DFT results

According to ωB97M-V//ωB97X-D3(BJ), the unimolecular decomposition of the free HfOI₂ cation to I + HfOI⁺ (remark: not checked against measurements) has a ΔE of dissociation at 0 K of 1.62 eV. According to r2SCAN molecular dynamics, one impact of a neutral 6.8 eV Xe atom on uncovered Pt(111) substrate (angle to normal: 45°, impact parameters: 1.69 Å and 0.41 Å (two top-layer Pt atoms), slab temperature: 0 K, depth origin: topmost host atom, positive downward) (remark: one trajectory, not a mean) has a potential energy change at 379 fs of 0.90 eV.